Calculations on the reaction (O)2Zr(NEtMe)2* + H2O → (O)2Zr(NEtMe)(OH)* + HNEtMe (co-reactant's ligand exchange; following O-H* + Zr(NEtMe)4 → O-Zr(NEtMe)3* + HNEtMe and then O-H* + O-Zr(NEtMe)3* → (O)2Zr(NEtMe)2* + HNEtMe; the grafted Zr is bonded to four O of the surface) on hydroxylated monoclinic ZrO2(-111), with 4.5 bridging OH per nm² (1.33 nm² cell) with r2SCAN+rVV10 (remark: the reference surface relaxed to a lower form) yield a Zr-O bond length of the newly formed bond in the product of 2.22 Å and a H-O bond length of the newly formed bond in the product of 0.96 Å.
With r2SCAN+rVV10, we obtain for the etch step (*N)2ZrF2 + H2O(g) → (*N)ZrF2(OH) + *NH (H2O breaking the Zr-N back bond; once the site has reacted with 1 HF; Zr in place of the reacting Si atom; the site also has a dative bond to *NH; the site also has a dative bond to *NH2) on β-Si3N4(0001) with surface group densities of 6.0 nm⁻² for NH2 and 6.0 nm⁻² for NH (1.50 nm² surface cell) a length of the newly formed Zr–O bond in the product of 1.99 Å and a length of the newly formed N–H bond in the product of 1.02 Å.
With r2SCAN+rVV10, we obtain for the reaction O-H* + Zr(NMe2)4 → O-Zr(NMe2)3* + HNMe2 (with further changes of bonds; Zr(NMe2)4 = tetrakis(dimethylamido)zirconium) on amorphous SiO2 surface bearing 4.1 OH groups per nm² (1.45 nm² supercell) (remark: one patch of a glass that a learned potential made; other bonds change too; the slab has a lower form) a length of the new Zr-O bond in the product of 1.97 Å.
Calculations on the reaction O-Zr(NMe2)3* + H2O → O-Zr(NMe2)2(OH)* + HNMe2 (co-reactant's ligand exchange; following O-H* + Zr(NMe2)4 → O-Zr(NMe2)3* + HNMe2; the grafted Zr is bonded to one O and one OH of the surface) on amorphous InGaZnO4 with 6.9 OH groups per square nanometer (1.16 nm² surface cell) with r2SCAN+rVV10 (remark: one patch of a glass that a learned potential made) yield a Zr-O bond length of the newly formed bond in the product of 2.06 Å.
Calculations on the reaction O-H* + ZrCl4 → O-ZrCl3* + HCl (first ligand exchange) on hydroxylated wurtzite ZnO(10-10), with 3.0 terminal OH, 3.0 bridging OH and 3.0 H2O per nm² (1.34 nm² surface cell) with r2SCAN+rVV10 (remark: other bonds change too) yield a Zr-O bond length of the newly formed bond in the product of 1.89 Å.